DFT results

1. wurtzite-stannite Ag$_2$HgSnSe$_4$, substitutional Mo on the Ag site, 1 out of 8: HSE (remark: doubtful: it includes the strain energy of another functional's geometry) energy of substitution 2.23 eV
2. triclinic Pt$_5$Cu$_3$ [P1], substitutional Pd on the Pt site (site 4 of 5), 1 out of 15: PET-OMat-S (machine-learned potential) energy of substitution 0.03 eV
3. Mg3Ta6O11 [P-3m1], Se substituting for O (next to 4 Ta), 1 in 22: BEEF-vdW (remark: doubtful: it includes the strain energy of another functional's geometry) energy of substitution 6.19 eV
4. tetragonal Sc$_5$SnBi$_4$ [I4/m], substitutional Pb on the Bi site, 1 out of 12: r2SCAN+SOC (remark: doubtful: it includes the strain energy of another functional's geometry) energy of substitution 0.93 eV
5. trigonal Hf$_4$ZrSe$_6$Te$_4$ [P3m1], substitutional As on the Te site (site 2 of 4), 1 out of 12: SCAN+rVV10 (remark: doubtful: it includes the strain energy of another functional's geometry) energy of substitution 0.99 eV
6. GeSi11 [C222], Sn substituting for Ge, 1 in 4: PET-MAD-S 1.6 (machine-learned potential) energy of substitution 0.62 eV
7. D019 WIr$_3$ [P6$_3$/mmc], substitutional Zr on the W site, 1 out of 6: N12 (remark: doubtful: it includes the strain energy of another functional's geometry) energy of substitution -1.76 eV
8. trigonal SrAuSi [P-3m1], substitutional Ca on the Sr site, 1 out of 18: r2SCAN+SOC energy of substitution 0.10 eV
9. trigonal Bi$_2$SbSe$_3$ [P-3m1], substitutional Sn on the Bi site (site 2 of 2), 1 out of 12: DFT-LDA (remark: doubtful: it includes the strain energy of another functional's geometry) energy of substitution -0.12 eV
10. hexagonal mercury(II) oxide, substitutional Ti on the Hg site, 1 out of 12: DFT-LDA (remark: doubtful: it includes the strain energy of another functional's geometry) energy of substitution -6.17 eV
11. orthorhombic HfV$_3$O$_8$ [Pmmm], substitutional In on the vanadium site (site 1 of 3), 1 out of 9: r²SCAN energy of substitution 2.88 eV
12. rhombohedral LiMgH$_3$ [R-3], substitutional Zn on the Li site, 1 out of 8: r²SCAN energy of substitution 3.20 eV
13. monoclinic Cd$_2$Zn$_3$Te$_5$ [Cm], substitutional Ga on the Cd site (site 2 of 2), 1 out of 6: DFT-LDA (remark: doubtful: it includes the strain energy of another functional's geometry) energy of substitution 1.00 eV
14. cubic BaSnO3 [Pm-3m], Ag substituting for Sn, 1 in 7: GGA-PBEsol energy of substitution 6.61 eV
15. monoclinic Zr$_6$NbRh$_5$ [C2/m], substitutional Sc on the Zr site (next to 2 Nb and 6 Rh), 1 out of 12: SevenNet-l3i5 (machine-learned potential) energy of substitution -0.33 eV
16. monoclinic Ru$_5$Al$_6$ [C2/m], substitutional Zn on the Al site (13-fold site), 1 out of 18: HSE energy of substitution 1.83 eV
17. PtS [P42/mmc], Y substituting for Pt, 1 in 16: HSE (remark: doubtful: it includes the strain energy of another functional's geometry) energy of substitution -2.10 eV
18. monoclinic MgPt$_5$Pd$_2$ [C2/m], substitutional In on the Pd site, 1 out of 8: AM05 (remark: doubtful: it includes the strain energy of another functional's geometry) energy of substitution -1.29 eV
19. wurtzite-stannite copper zinc tin sulfide, substitutional In on the Zn site, 1 out of 4: rev-vdW-DF2 (remark: doubtful: it includes the strain energy of another functional's geometry) energy of substitution 0.95 eV
20. monoclinic Li$_2$In$_2$STe$_3$ [C2], substitutional Sb on the Te site (site 1 of 2), 1 out of 12: PET-OMat-S (machine-learned potential) energy of substitution 1.50 eV
21. tetragonal TaNbRu$_5$Co [P4/mmm], substitutional Fe on the Co site, 1 out of 4: r²SCAN (remark: doubtful) energy of substitution -0.48 eV
22. In2Ga3Al3Sb8 [P1], Te substituting for Sb (site 6 of 8), 1 in 16: HSE (remark: doubtful: it includes the strain energy of another functional's geometry) energy of substitution 0.42 eV
23. monoclinic Al$_7$P$_5$As$_2$ [Cm], substitutional Sn on the Al site (site 6 of 7), 1 out of 21: optB86b-vdW (remark: doubtful: it includes the strain energy of another functional's geometry) energy of substitution 2.03 eV
24. Cu3Au-type VIr$_3$, substitutional Cu on the vanadium site, 1 out of 8: MACE-MPA-0 (machine-learned potential) energy of substitution 2.16 eV